Q: What does r2SCAN+rVV10 give for an O dangling bond (backed by three Hf) with added H near the interface of amorphous HfO2 on monolayer MoS2 (depth in a-HfO2 = 1.5 Å, relative to interface 2) (remark: one site in one model; a lower structure may be missing; not checked against measurements)?
A: The binding energy with respect to atomic H (positive = exothermic binding), q = 0 → 0 is 4.82 eV, the energy released on binding a free H atom, Fermi level at the middle of the monolayer MoS2 band gap is 4.06 eV and the binding energy (positive if bound) relative to a free H atom, Fermi level at the CBM of monolayer MoS2 is 3.20 eV.

Task: estimate the r2SCAN ΔSCF on r2SCAN+rVV10 geometries result for a C atom (bonded to H and 2 C, and to Ru of the surface; one of 4 alike) of intact adsorbed (benzene)(1,3-cyclohexadiene)ruthenium on bare RuAl(110) surface (θ = 1.00 nm⁻²) (remark: not checked against measurements; partly dissociated, with a bond stretched by over 18%; at best metastable, as a reacted form is lower).
Answer: core-level C 1s binding-energy shift (relative to C bonded to H, 2 C and Ru in gaseous Ru(C6H6)(chd), a weighted mean over 8 such atoms, after adding the adsorbate-free surface's work function) -1.19 eV, initial-state part of the C 1s shift (relative to C bonded to H, 2 C and Ru in gaseous Ru(C6H6)(chd), a weighted mean over 8 such atoms, after adding the adsorbate-free surface's work function) 1.13 eV and final-state (screening) part of the C 1s shift (relative to C bonded to H, 2 C and Ru in gaseous Ru(C6H6)(chd), a weighted mean over 8 such atoms, after adding the adsorbate-free surface's work function) -2.32 eV

Task: estimate the RPBE + transition-state theory with a kT/h prefactor result for a Ge dangling bond (backed by three Ge) near the interface of GeO2 on Ge(001) (1.5 Å into the Ge from interface 2, total charge 0, reaction: Ge-H → H in one of that atom's back bonds) (remark: one path at one site in one model; not checked against measurements).
Answer: log10 of the forward rate constant (s⁻¹) from the ZPE-corrected barrier at 125 °C -1.5, log10 of the forward rate constant (s⁻¹) from the ZPE-corrected barrier at 400 °C 4.6, log10(k_rev/s⁻¹) with zero-point energy correction at 125 °C 9.5 and log10(k_rev/s⁻¹) with zero-point energy correction at 400 °C 11.1

Q: What does harmonic transition-state theory on rev-vdW-DF2 give for cyclo[CH2CH2CH2CH2CH]* → cyclo[CH2CH2CH2CHCH]* + H* on the Mo/Si-terminated tetragonal MoSi2(110) surface (remark: this method missed its lab check on barriers; only an estimate, as no saddle converged)?
A: The log10(k_f/s⁻¹) at 200 °C is 8.4, the log10(k_f/s⁻¹) at 300 °C is 9.2, the log10(k_f/s⁻¹) at 400 °C is 9.8 and the lg(k_rev/s⁻¹) at 300 °C, site-normalised, unit coverages is 7.9.